Computed values

[DFT-r2SCAN] ZrTaNb4 in C2/m: bulk modulus B0 = 155 GPa